Computed values

## gaseous BiF⁺, doublet, cation of: bismuth monofluoride
ωB97X-D3(BJ) results
internuclear separation R(Bi–F): 1.946 Å